Computed values

Compound & Theory & Distance to the nearest W atom (at its lowest site) [Å] & Height above the clean surface's outermost atom (at its lowest site) [Å] & Bader charge (at its lowest site) [e] & Magnitude of its Hirshfeld spin moment (at its lowest site) [μB] \\
\hline
a single Mo adatom on W(211) & DFT-PBEsol & 2.42 & 1.11 & -0.10 & 0.00 \\